Simulation summary

rev-vdW-DF2 run on the reaction Ru(C2H5)* → Ru(C2H4)* + H* on Ru(10-15) (remark: the barrier may be too low, as DFT didn't follow the whole path) finished: length of the breaking C-H bond in the transition state = 1.52 angstrom, imaginary frequency of the transition state (magnitude, rigid slab) = 825 cm^-1, net QTAIM charge on the adsorbate in the transition state = 0.01 e, ΔZPE‡ (forward) = -0.07 eV
rev-vdW-DF2 run on *CH3N(C)CH3 → *CH3N(C)CH2 + *H over Rh(111) finished: length of the breaking C-H bond in the transition state = 1.53 angstrom, imaginary frequency of the transition state (magnitude, rigid slab) = 921 cm^-1, net QTAIM charge on the adsorbate in the transition state = -0.12 e, ΔZPE‡ (forward) = -0.18 eV
rev-vdW-DF2 run on *CHC(O)O + *O → *CC(O)O + *OH on Mo(110) finished: length of the breaking C-H bond in the transition state = 1.51 angstrom, forming H-O bond distance at the TS = 1.21 angstrom, imaginary frequency of the transition state (magnitude, rigid slab) = 1415 cm^-1, net QTAIM charge on the adsorbate in the transition state = -2.54 e, ΔZPE‡ (forward) = -0.11 eV
rev-vdW-DF2 run on *CH3CH(CH3)NC(CH3)NC(CH3)CH3 + *O → *CH3CH(CH3)NC(CH3)NC(CH2)CH3 + *OH on Cu(111) finished: length of the breaking C-H bond in the transition state = 1.29 angstrom, forming H-O bond distance at the TS = 1.35 angstrom, imaginary frequency of the transition state (magnitude, rigid slab) = 915 cm^-1, net QTAIM charge on the adsorbate in the transition state = -1.00 e, ΔZPE‡ (forward) = -0.11 eV